DFT results

[optB88-vdW//rev-vdW-DF2] the reaction IrCl(CO)3* → IrCl(CO)2* + CO* on Ir(111) precovered with 3.9 C2H5 per nm², 1.03 nm² cell (remark: the same calculation in rev-vdW-DF2 missed its lab check on clean surfaces' barriers; the layer rearranges into a higher form than its reference, and a lower one may exist): transition-state level on the energy profile, with the gas-phase reactant as zero = -2.16 eV, change in apparent activation energy relative to the clean surface, both measured from the gas phase = 1.05 eV